{"formula": "bare Ru(0001) versus methylated amorphous SiO2 (a model of SiOCH), with 2.8 Si-CH3 and 1.4 OH per nm²", "case": "initial uptake of (1-ethyl-1,4-cyclohexadiene)(ethylbenzene)ruthenium after the inhibitor acetic acid (100 Pa; a full layer wherever it stays), at 10 Pa precursor", "xc": "transition-state theory on optB88-vdW//r²SCAN+rVV10 (no better than guessing on published processes)", "remark": "r2SCAN+rVV10 missed its lab check on sticking probabilities; first steps on ideal surfaces, not a film's selectivity; one patch of a glass that a learned potential made; the limits are for a further step that takes 1 s or no time; the slab may have a lower form; this approach missed its lab check on selectivity; uptake on Ru(0001) is rough; uptake on SiOCH may be too low", "minimum log10 ratio of the uptake rate on Ru(0001) to that on SiOCH at 150 °C": -18.6, "minimum log10 ratio of the uptake rate on Ru(0001) to that on SiOCH at 250 °C": -14.6, "minimum log10 ratio of the uptake rate on Ru(0001) to that on SiOCH at 350 °C": -11.8, "upper bound on log10 of the uptake-rate ratio, Ru(0001) to SiOCH, at 150 °C": -15.4, "upper bound on log10 of the uptake-rate ratio, Ru(0001) to SiOCH, at 250 °C": -9.4, "upper bound on log10 of the uptake-rate ratio, Ru(0001) to SiOCH, at 350 °C": -5.4}